nickel(III) sulfide (space group No. 167) by r2SCAN => field gradient Vzz (Ni) -0.40 ×10²¹ V/m², field gradient's asymmetry (Ni) 0.00, quadrupole coupling size (Ni) 1.55 MHz, highest NQR line (Ni) 0.776 MHz, field gradient Vzz (S) -7.80 ×10²¹ V/m², field gradient's asymmetry (S) 0.04
Ca3ScTa3N8 (space group No. 166) by r2SCAN => field gradient Vzz (Ca) -3.16 ×10²¹ V/m², field gradient's asymmetry (Ca) 0.39, quadrupole coupling size (Ca) 3.12 MHz, highest NQR line (Ca) 0.658 MHz, field gradient Vzz (Sc) 1.33 ×10²¹ V/m², field gradient's asymmetry (Sc) 0.00
ZrCoSn (space group No. 189) by r2SCAN => field gradient Vzz (Zr) 3.37 ×10²¹ V/m², field gradient's asymmetry (Zr) 0.69, quadrupole coupling size (Zr) 14.3 MHz, highest NQR line (Zr) 3.99 MHz, field gradient Vzz (Sn) -4.45 ×10²¹ V/m², field gradient's asymmetry (Sn) 0.10
LiAgNpBr6 (space group No. 163) by r2SCAN+U => field gradient Vzz (Li) -0.007 ×10²¹ V/m², field gradient's asymmetry (Li) 0.00, quadrupole coupling size (Li) 0.0070 MHz, highest NQR line (Li) 0.0035 MHz, field gradient Vzz (Ag) -0.57 ×10²¹ V/m², field gradient's asymmetry (Ag) 0.00
CaLa2F8 (space group No. 12) by r2SCAN => field gradient Vzz (Ca) -2.43 ×10²¹ V/m², field gradient's asymmetry (Ca) 0.81, quadrupole coupling size (Ca) 2.39 MHz, highest NQR line (Ca) 0.477 MHz, field gradient Vzz (La) 8.17 ×10²¹ V/m², field gradient's asymmetry (La) 0.22
NbNiAu (space group P-6m2) by r2SCAN => field gradient Vzz (Nb) 2.87 ×10²¹ V/m², field gradient's asymmetry (Nb) 0.00, quadrupole coupling size (Nb) 22.2 MHz, highest NQR line (Nb) 3.71 MHz, field gradient Vzz (Ni) 2.59 ×10²¹ V/m², field gradient's asymmetry (Ni) 0.00
cubic GaMo4Se8 by r2SCAN => field gradient Vzz (Ga) 0.48 ×10²¹ V/m², field gradient's asymmetry (Ga) 0.39, quadrupole coupling size (Ga) 1.98 MHz, highest NQR line (Ga) 1.01 MHz, field gradient Vzz (Mo) -2.54 ×10²¹ V/m², field gradient's asymmetry (Mo) 0.59
Y2MgCu2 (space group No. 127) by r2SCAN => field gradient Vzz (Y) -2.72 ×10²¹ V/m², field gradient's asymmetry (Y) 0.56, field gradient Vzz (Mg) 1.15 ×10²¹ V/m², field gradient's asymmetry (Mg) 0.00, quadrupole coupling size (Mg) 5.54 MHz, highest NQR line (Mg) 1.66 MHz